DFT results

We ran r2SCAN on orthorhombic CrMo2WPt4Pd4 (No. 25) (remark: doubtful: it includes the strain energy of another functional's geometry) and found that its energy of mixing from MoWPt2Pd2 and CrMoPt2Pd2 in the Pmm2 structure is -51.35 meV/atom.